Calculations on BaSc2Te4O12 (P-1, #2) with mBJ (remark: doubtful) yield a me* of 2.22 m0.

Calculations on Zn2Cd2SSeTe2 (Amm2, #38) (-0.8% (001) biaxial strain) with PBEsol+D3(BJ) (remark: doubtful: the differences between the cells may be largely numerical noise or rounding) yield a me* of 0.09 m0.

With BEEF-vdW, we obtain for C21H12OSe2 (P2/c, #13) (remark: doubtful) a me* of 4.55 m0.

Calculations on B7NAs6 (I-4m2, #119) with DFT-PBEsol (remark: doubtful: the gap is so narrow that the bands may be inverted) yield a me* of 0.29 m0.

With SG4, we obtain for Ba4O2TeSe (Amm2, #38) a me* of 0.40 m0.

With HSE06+D3, we obtain for SeS (P1, #1) (+1% (001) biaxial strain) a me* of 0.81 m0.

Calculations on SiS2 (C2/c) with DFT-HSE06 yield a me* of 0.56 m0.

Calculations on KLi3S2 (R-3m) with r2SCAN-L yield a me* of 0.46 m0.

Calculations on AlAsO4 (C2221) (-2% biaxial strain in the (001) plane) with DFT (LDA) yield a me* of 0.60 m0.

With DFT-PBEsol, we obtain for Al7PAs2Sb4 (R3m, #160) (under 4 GPa) (remark: doubtful) a me* of 0.34 m0.

With DFT-HSE06, we obtain for ordered Sr0.5Ca0.5O (R-3m, #166) (+2% (0001) biaxial strain) a me* of 0.53 m0.

With DFT-PBEsol, we obtain for HfZr3O8 (P1) a me* of 1.81 m0.

Calculations on the strontium cadmium oxide Sr2CdO3 (I4/mmm, #139) with DFT-PBEsol yield a me* of 0.31 m0.

With v2-sregTM, we obtain for the cadmium tantalum oxide CdTa2O6 (C2/m, #12) (remark: doubtful) a me* of 0.96 m0.

With HSE06+D3, we obtain for GeF4 (C2/c, #15) (+1% (010) biaxial strain) a me* of 0.73 m0.

Calculations on C28H12F4N4O2S2 (P-1, #2) with rVV10 (remark: doubtful: the gap is so narrow that the bands may be inverted) yield a me* of 1.77 m0.